First-principles data

borophosphosilicate glass with three B and two P to 14 Si (modelled as Si28B6P4O75), reaction P=O + HCl → P(Cl)-OH of one molecule with one P=O bond, at one 1.45 Å bond picked as typical, with the attacked P bonded to O at 1.45, O at 1.56, O at 1.56 and O at 1.58 Å, and the double bond's O to 1 P by r2SCAN+rVV10 (remark: this method missed its lab check on reaction energies; the glass is a bond-switching model; includes a lasting rearrangement of the glass) -> reaction Gibbs energy at 25 °C and 1 bar partial pressure of each gas 1.22 eV, reaction Gibbs energy at 400 °C and 1 bar partial pressure of each gas 1.80 eV, reaction Gibbs energy at 900 °C and 1 bar partial pressure of each gas 2.55 eV
phosphosilicate glass (PSG) with P:Si = 1:8 (Si32P4O74 model), reaction P=O + H2 → P(H)-OH of one molecule with one P=O bond, at one representative 1.45 Å bond, attacked P with P–O bond lengths of 1.45, 1.57, 1.58 and 1.58 Å, double-bonded O bound to 1 P by r2SCAN+rVV10 (remark: this method missed its lab check on reaction energies; the glass is a bond-switching model) -> reaction Gibbs energy at 25 °C and 1 bar partial pressure of each gas 1.16 eV, reaction Gibbs energy at 400 °C and 1 bar partial pressure of each gas 1.66 eV, reaction Gibbs energy at 900 °C and 1 bar partial pressure of each gas 2.34 eV
Nb2O5 with an amorphous structure, reaction Nb-O + H2S → Nb-SH + H-O of one molecule with one Nb-O bond, representative scissile bond of 1.94 Å, attacked Nb center 7-fold coordinated by O, departing O 2-fold by Nb with a bond angle of 166° by r2SCAN+rVV10 (remark: this method missed its lab check on reaction energies; a learned potential made the glass; other bonds change too; the search is unsure in glasses with a metal; the attacked bond doesn't fully break) -> reaction Gibbs energy at 25 °C and 1 bar partial pressure of each gas 0.92 eV, reaction Gibbs energy at 400 °C and 1 bar partial pressure of each gas 1.60 eV, reaction Gibbs energy at 900 °C and 1 bar partial pressure of each gas 2.47 eV
amorphous Ta2O5, reaction Ta-O + H2S → Ta-SH + H-O of one molecule with one Ta-O bond, at one 2.01 Å bond picked for a low transition state, with the attacked Ta bonded to 5 O, and the leaving O to 3 Ta at angles of 100° and 141° to the bond by r2SCAN+rVV10 (remark: this method missed its lab check on reaction energies; a learned potential made the glass; the search is unsure in glasses with a metal; the attacked bond doesn't fully break; the product is barely a minimum) -> reaction Gibbs energy at 25 °C and 1 bar partial pressure of each gas 1.28 eV, reaction Gibbs energy at 400 °C and 1 bar partial pressure of each gas 1.94 eV, reaction Gibbs energy at 900 °C and 1 bar partial pressure of each gas 2.77 eV
amorphous Na2Si2O5, reaction Na-O + H2 → Na-H + H-O of one molecule with one Na-O bond, at one 2.24 Å bond picked as typical, with the attacked Na bonded to 5 O, and the leaving O to 1 Si and 3 Na at angles of 86°, 116° and 120° to the bond by r2SCAN+rVV10 (remark: this method missed its lab check on reaction energies; a learned potential made the glass; other bonds change too; the search is unsure in glasses with a metal; the attacked bond doesn't fully break; includes a lasting rearrangement of the glass) -> reaction Gibbs energy at 25 °C and 1 bar partial pressure of each gas 1.93 eV, reaction Gibbs energy at 400 °C and 1 bar partial pressure of each gas 2.43 eV, reaction Gibbs energy at 900 °C and 1 bar partial pressure of each gas 3.09 eV
HfSiO4 with an amorphous structure, reaction Si-O + HBr → Si-Br + H-O of one molecule with one Si-O bond, representative scissile bond of 1.62 Å, attacked Si center 4-fold coordinated by O, departing O 2-fold by Si with a bond angle of 138° by r2SCAN+rVV10 (remark: this method missed its lab check on reaction energies; a learned potential made the glass; other bonds change too; the search is unsure in glasses with a metal) -> reaction Gibbs energy at 25 °C and 1 bar partial pressure of each gas 1.30 eV, reaction Gibbs energy at 400 °C and 1 bar partial pressure of each gas 1.90 eV, reaction Gibbs energy at 900 °C and 1 bar partial pressure of each gas 2.66 eV
GeSe2 with an amorphous structure, reaction Se-Se + HCl → Se-Cl + H-Se of one molecule with one Se-Se bond, d(Se–Se) = 2.35 Å for a single typical bond, attacked Se: 1 Se, 1 Ge, leaving Se: 1 Se, 1 Ge, 96° to the bond by r2SCAN+rVV10 (remark: this method missed its lab check on reaction energies; a learned potential made the glass; the attacked bond doesn't fully break) -> reaction Gibbs energy at 25 °C and 1 bar partial pressure of each gas 0.90 eV, reaction Gibbs energy at 400 °C and 1 bar partial pressure of each gas 1.43 eV, reaction Gibbs energy at 900 °C and 1 bar partial pressure of each gas 2.11 eV
InGaZnO4 with an amorphous structure, reaction Zn-O + NH3 → Zn-NH2 + H-O of one molecule with one Zn-O bond, one typical site, d(Zn–O) = 2.01 Å, ∠Zn–O–X = 107°, 118° and 127° to this bond, attacked Zn coordination 4 O, leaving O coordination 2 Zn + 2 In by r2SCAN+rVV10 (remark: this method missed its lab check on reaction energies; a learned potential made the glass; other bonds change too; the search is unsure in glasses with a metal; the molecule falls apart with next to no barrier) -> reaction Gibbs energy at 25 °C and 1 bar partial pressure of each gas 1.94 eV, reaction Gibbs energy at 400 °C and 1 bar partial pressure of each gas 2.60 eV, reaction Gibbs energy at 900 °C and 1 bar partial pressure of each gas 3.43 eV
LaAlO3 with an amorphous structure, reaction La-O + HBr → La-Br + H-O of one molecule with one La-O bond, for cleavage of one typical La–O bond of length 2.67 Å, La center bound to 7 O, departing O bound to 1 Al and 3 La, angles at O of 100°, 102° and 103° to the bond by r2SCAN+rVV10 (remark: this method missed its lab check on reaction energies; a learned potential made the glass; other bonds change too; the search is unsure in glasses with a metal; the molecule falls apart with no barrier; includes a lasting rearrangement of the glass) -> reaction Gibbs energy at 25 °C and 1 bar partial pressure of each gas 0.88 eV, reaction Gibbs energy at 400 °C and 1 bar partial pressure of each gas 1.50 eV, reaction Gibbs energy at 900 °C and 1 bar partial pressure of each gas 2.30 eV
La2Hf2O7 with an amorphous structure, reaction La-O + H2O → La-OH + H-O of one molecule with one La-O bond, site picked for a low product: 2.5 Å bond, attacked La coordinated by 7 O, leaving O coordinated by 2 Hf and 1 La at 105°, 108° to the bond by r2SCAN+rVV10 (remark: this method missed its lab check on reaction energies; a learned potential made the glass; other bonds change too; the search is unsure in glasses with a metal; the attacked bond doesn't fully break; the energy may include a settling of the glass) -> reaction Gibbs energy at 25 °C and 1 bar partial pressure of each gas -1.27 eV, reaction Gibbs energy at 400 °C and 1 bar partial pressure of each gas -0.61 eV, reaction Gibbs energy at 900 °C and 1 bar partial pressure of each gas 0.23 eV
ZrSiO4 with an amorphous structure, reaction Si-O + NH3 → Si-NH2 + H-O of one molecule with one Si-O bond, local environment of one typical 1.68 Å bond: 4 O around the attacked Si, 2 Si and 1 Zr around the leaving O, whose remaining bonds make 87° and 123° with that bond by r2SCAN+rVV10 (remark: this method missed its lab check on reaction energies; a learned potential made the glass; other bonds change too; the search is unsure in glasses with a metal) -> reaction Gibbs energy at 25 °C and 1 bar partial pressure of each gas 1.49 eV, reaction Gibbs energy at 400 °C and 1 bar partial pressure of each gas 2.15 eV, reaction Gibbs energy at 900 °C and 1 bar partial pressure of each gas 3.00 eV
Zr2Al2O7 with an amorphous structure, reaction Zr-O + H2 → Zr-H + H-O of one molecule with one Zr-O bond, for a single typical 2.17 Å bond, target Zr 7-fold coordinated by O, leaving O attached to 1 Al and 2 Zr at 97° and 107° to the bond by r2SCAN+rVV10 (remark: this method missed its lab check on reaction energies; a learned potential made the glass; other bonds change too; the search is unsure in glasses with a metal; the attacked bond doesn't fully break) -> reaction Gibbs energy at 25 °C and 1 bar partial pressure of each gas 2.34 eV, reaction Gibbs energy at 400 °C and 1 bar partial pressure of each gas 2.83 eV, reaction Gibbs energy at 900 °C and 1 bar partial pressure of each gas 3.49 eV